Q: What does PBE+D3(BJ) give for ordered InTe$_{0.25}$S$_{0.25}$Se$_{0.5}$ [Cm]?
A: The formation energy per atom is -0.4 eV/atom.

Q: What does DFT (PBE) give for a two-dimensional crystal of CrVCl$_{6}$ [R3] (1L)?
A: The net magnetic moment μ is 0.6 μB/atom.

Task: estimate the r2SCAN meta-GGA result for NiTiHf$_{2}$Si$_{4}$ [Pm].
Answer: formation energy per atom -0.5 eV/atom

Q: What does DFT (PBE) give for the (100) surface of HfW [Cmmm] (10.0 Å film)?
A: The DOS near E$_{F}$ (about ±0.2 eV) is 1.367 states/eV per atom.